| Crystal | Case | Theory | Remark | Change in work function after coating, taken as the vacuum-level step with band bending neglected [eV] |
|---|---|---|---|---|
| bare GeO2(110) in the rutile structure | ordered monolayer of the alcohol C18H38O (R-OH → RO* + H*, R = octadecyl, H* on a surface anion), 2.8 molecules/nm², 1 per cell | optB88-vdW on rev-vdW-DF2 geometries | this kind of calculation missed its lab check; sensitive to the slab's thickness; such changes were mostly too negative | -1.46 |